Calculated properties

formula; space group; system; functional; longest distance from S to its first shell of neighbours [Å]; change in volume [%]
thiophosphoryl trifluoride (PSF3); Pmn21; at 6 GPa; HSE06+D3; 1.848; -27.60